Au$_{8}$Pt(001) surface [No. 139], 6.1 Å slab
functional: DFT (PBEsol)
remark: doubtful
E$_{vac}$ − E$_{F}$: 5.3 eV

ZnCdMgO$_{3}$ [No. 10], neutral Zn-site vacancy (site 1 of 2), supercell size: 24 atoms
functional: HSE06 hybrid DFT
remark: doubtful: the run may have ended in a false, metastable or unconverged electronic or spin state
computed max. energy gap near E$_{F}$: 2.206 eV
computed highest occupied to lowest unoccupied eigenvalue gap: 0.000 eV

FeBaO$_{6}$I(11-20) surface [No. 149], 5.2 Å slab
functional: HSE12s
remark: not the ground state
valence band maximum below the vacuum level: 7.4 eV

IrFeTi$_{2}$(110) surface [No. 123], 8.4 Å slab
functional: DFT (PBEsol)
total magnetic moment per atom: 0.0 μB/atom

In2Ga5Sb7 [Cm], Te substituting for Sb (site 1 of 7), 14.3% Te
functional: optB86b-vdW
computed highest occupied to lowest unoccupied eigenvalue gap: 0.000 eV

In$_{3}$NiPd [No. 164]
functional: HSE06 hybrid DFT
computed band gap E$_{g}$: 0.0 eV

AlHf$_{4}$P(100) surface [No. 97], 13.1 Å slab
functional: DFT-LDA
remark: doubtful: it includes the strain energy of another functional's geometry
γ$_{surf}$: 2.7 J m-2

Ta$_{2}$NiS$_{6}$, neutral S-site vacancy (next to 1 Ni) in a sheet, supercell size: 27 atoms
functional: DFT-LDA
E$_{vac}$ − E$_{F}$: 5.6 eV

2H-gallium monosulfide
functional: evGW0@PBEsol
computed max. energy gap near E$_{F}$: 2.455 eV
computed highest occupied to lowest unoccupied eigenvalue gap: 2.455 eV
experimental value: band gap = 2.5 eV

PbSn2Se2Te [P21], Bi substituting for Sn, 1 in 8
functional: HSE06 hybrid DFT
computed max. energy gap near E$_{F}$: 0.468 eV
computed highest occupied to lowest unoccupied eigenvalue gap: 0.000 eV

CoNi4Cu5 [C2/m], (110) surface, 10.1 Å film
functional: HSE06 hybrid DFT
computed band gap E$_{g}$: 0.0 eV

ZnSn$_{3}$Mg$_{2}$O$_{6}$ [No. 6]
functional: r2SCAN+D3(BJ)
a-axis length: 4.891 Å
b: 3.445 Å
lattice parameter c: 10.95 Å

Pt5SSe4Te5 [P3m1]
functional: r2SCAN+D3(BJ)
near-Fermi-level density of states (DOS, window half-width ≈ 0.4 eV): 0.348 states/eV per atom

Ca2Pd2Si [Fdd2]
functional: r2SCAN+rVV10
near-Fermi-level density of states (DOS, window half-width ≈ 0.4 eV): 0.374 states/eV per atom

Mg$_{2}$SSe(010) surface [No. 59], 10.6 Å slab
functional: HSE06 hybrid DFT
valence band maximum below the vacuum level: 5.6 eV

SrPb$_{3}$O$_{4}$ [No. 65]
functional: r2SCAN meta-GGA
ΔE$_{f}$: -1.5 eV per atom

Al5P2As2Sb [R3m], (11-20) surface, 8.0 Å film
functional: DFT (PBEsol)
E$_{vac}$ − E$_{CBM}$: 4.4 eV

Y$_{2}$MgF$_{8}$(001) surface [No. 12], 12.9 Å slab
functional: SCAN
computed band gap E$_{g}$: 7.4 eV

Ti3Fe2Al [P4/mmm]
functional: PBEsol+DMFT
largest lasting magnetic moment of any d shell in the paramagnetic regime: 0.285 μ_B
largest equal-time local magnetic moment of any d shell: 1.700 μ_B

Al$_{3}$Pt$_{2}$ [No. 164], Ir-on-Al substitution (11-fold site), 1-in-27 replacement
functional: r2SCAN meta-GGA
ΔE$_{sub}$: 2.9 eV

Ti3Co2 [P4/mmm], Fe substituting for Co (13-fold site), 1 in 16
functional: r2SCAN meta-GGA
near-Fermi-level density of states (DOS, window half-width ≈ 0.4 eV): 0.778 states/eV per atom
spin polarisation near the Fermi level: 33.55 %
highest spin moment of any atom: 1.386 μ_B

CsHF [No. 12], neutral H-site vacancy, supercell size: 24 atoms
functional: DFT (PBEsol)
average outward movement of the atoms coordinating the defect site: -0.371 Å
max. displacement of host atoms: 1.592 Å

Ta$_{2}$NiSe$_{6}$ [No. 12]
functional: DFT (PBEsol)
computed band gap E$_{g}$: 0.0 eV

manganese disulphide [No. 164], 2D form, N = 2 layers
functional: LDA (VWN)
near-Fermi-level density of states (DOS, window half-width ≈ 0.2 eV): 0.421 states/eV per atom
spin polarisation near the Fermi level: -17.35 %
highest spin moment of any atom: 2.793 μ_B